Simulation summary

ClCs<sub>2</sub>F<sub>5</sub>Pb<sub>2</sub> (space group Imm2) was studied in r2SCAN, where its electronic permittivity equals 2.93.